Computed values

Formula; Space group; System; Functional; Remark; Result
a-SiO2 with a surface OH coverage of 4.1 per nm²; -; "reaction [C2H2O2]H* + RuO4 → [C2H2O2]ORuO2(OH)* at a full inhibitor layer of acetic acid (bound by AcOH + OH* → C2H3O2* + H2O; 3.4 per nm²), less one molecule per cell,, 1.45 nm² supercell"; r2SCAN+rVV10; "one patch of a glass that a learned potential made; the slab has a lower form"; "d(H–O) of the reacting pair at the TS 1.07 Å; d(C–O) of the reacting pair at the TS 2.42 Å; d(C–H) of the reacting pair at the TS 1.61 Å"
low-density amorphous InGaZnO4 (5.24 g/cm³); -; "O atom (bonded to 1 In, 1 Ga and 1 Zn; 3.74 Å from the defect) at interstitial H (charge +1; as a hydroxyl; nearest metals Zn at 2.6 Å, In at 2.6 Å, In at 2.7 Å, Zn at 2.9 Å and Zn at 3.1 Å)"; LAK on r2SCAN geometries; "such values missed their lab check; a learned potential made the glass"; ¹⁷O QCC (C_Q) 5.16 MHz
(0001)-oriented α-Al2O3 with a hydroxylated surface, 15.3 bridge-bonded OH per nm²; -; "reaction O-AlMe2* + H2O2 → O-AlMe(OMe)* + H2O (oxidant's insertion; following O-H* + AlMe3 → O-AlMe2* + CH4; the grafted Al is bonded to one O and one OH of the surface), 1.37 nm² surface cell"; HSE06-D3(BJ)//r2SCAN+rVV10; not checked against measurements; "energy of adsorption before reaction, with negative values for bound states -0.68 eV; reaction energy after desorption of the gaseous product, relative to the separated reactants -4.01 eV; best-site reaction energy including product desorption, from separated reactants to separated products (best of the sites found) -4.17 eV; reaction energy to the adsorbed product state, referenced to the separated reactants, before desorption -4.71 eV; ΔE_des of the gaseous product 0.70 eV"
a-HfO2 with a surface OH coverage of 6.7 per nm²; -; "reaction [C4H9O3P]H* + Hf(OtBu)4 → [C4H9O3P]Hf(OtBu)3* + tBuOH (Hf(OtBu)4 = tetrakis(tert-butoxo)hafnium) at a full inhibitor layer of butylphosphonic acid (bound by BuPO3H2 + OH* → PC4H10O3* + H2O; 3.3 per nm²), less one molecule per cell,, 1.19 nm² supercell"; r2SCAN+rVV10; one patch of a glass that a learned potential made; "atoms-in-molecules (AIM) charge of the reacting H atom at the transition state 0.66 e; atoms-in-molecules (AIM) charge of the reacting Hf atom at the transition state 2.65 e"
gas-phase dissociation BH(NEtMe) → B(NEtMe) + H; -; -; PBE0-D3(BJ)//ωB97X-D3(BJ); not checked against measurements; bond dissociation energy D_0 3.13 eV
AlMe2Cl adsorbed on bare anatase TiO2(101); -; not dissociated, surface concentration 0.86E14 cm-2; ωB97M-V//r2SCAN+rVV10; "not checked against measurements; counts from the monomer, though the vapour can be largely dimers"; adsorption energy, defined as E(adsorbate/surface) − E(surface) − E(free adsorbate) -2.12 eV
GaSb (gallium antimonide); F-43m; anti-phase boundary on the (110) plane, at an electron carrier density n_e of 2×10^20 cm^-3; LDA on r2SCAN geometries; not checked against measurements; planar fault energy 175 mJ/m²
HCO(ads) → CO(ads) + H(ads) on the Ru(10-11) surface; -; -; rev-vdW-DF2; -; "length of the breaking C-H bond in the transition state 1.49 Å; absolute value of the transition-state imaginary frequency, frozen slab 746 cm⁻¹; Bader charge on the adsorbate in the transition state (net) -0.73 e; ZPE correction to the forward barrier -0.14 eV"
perovskite LaAlO3; -; (001) film at +1% biaxial strain, space group Imma, pseudocubic axes a ≤ b; PBEsol on r2SCAN+rVV10 geometries; not checked against measurements; "mean Z*_aa(O) -2.47 e; average Born dynamical charge of O along b -2.47 e; average Born effective charge of O along the c axis -2.42 e"
La/Al co-doped SrTiO3 perovskite (1 La replacing Sr and 1 Al replacing Ti per 4 f.u.); -; most stable configuration found, (111)-oriented film, -2% in-plane biaxial strain, P1 symmetry; r2SCAN+rVV10; "not checked against measurements; for one orientation of the dopants"; "O-projected weight of the valence band edge 0.97; CBM Ti fraction 0.95"
p(2×1)-O/Mo(110) (0.5 ML, threefold hollow); -; "C atom (bonded to 3 H and N; one of 6 alike) of intact adsorbed ZrCp(NMe2)3, surface concentration Γ = 0.89 nm⁻²"; r2SCAN on r2SCAN+rVV10 geometries; at best metastable, as a reacted form is lower; "initial-state Bader charge of C (no core hole) 0.30 e; C Bader charge (core-hole state, incl. hole charge) -0.81 e; increase in the adsorbate's Bader electron population with the core hole (an overestimate of the charge transfer) 0.52; difference between the highest and lowest initial-state C 1s shifts of like atoms 0.48 eV"
amorphous SiBCN (hydrogen content 8 at.%, cell composition Si28B24N54C8H10); -; one HF molecule, at the diffusion bottleneck of one supercell, ring containing 5 Si, 4 B, 1 C and 8 N, centred 1.73 Å from the nearest atom of the undistorted network, closest approach F···H 1.79 Å; transition-state theory on r2SCAN+rVV10; "not checked against measurements; the glass is a bond-switching model; may hold only below about 10^-2 Pa; for the intact gas, which may also react with the glass; uncertain by an order of magnitude or more; a real film may be far more permeable"; log_10 of the 25 °C dilute-gas permeability through that cell, expressed in mol s⁻¹ m⁻¹ Pa⁻¹ -11.8